Na2LiPSe4 [#82] by PBEsol+D3(BJ) (remark: doubtful: it includes the strain energy of another functional's geometry) => formation energy from the elements -0.7 eV atom⁻¹